Simulation summary

[HSE06] LaCuAl2Ga (#107): computed band gap = 0.00 eV
[evGW0@r2SCAN] InGa2BP4 (#160), +0.5% biaxial strain in the (0001) plane: computed band gap = 0.94 eV
[mTASK] H5NCl2 (#44): computed band gap = 8.74 eV
[HSE06] rhombohedral LaFeO3, -3% uniaxial strain along [0001] (remark: doubtful): computed band gap = 1.73 eV
[B3PW91] K2Tl3InBr6 (C2), +1.5% biaxial strain in the (001) plane, other dimensions held: computed band gap = 3.79 eV
[DD-r2SCANH] Ga4NP2As (I-42m): computed band gap = 1.59 eV
[RS-DDH] InGaBAlP4 (Pm), -1.2% uniaxial strain along [001]: computed band gap = 1.16 eV
[r2SCAN+SOC] Co2Sn3Pb (Fmm2), at 6 GPa: computed band gap = 0.00 eV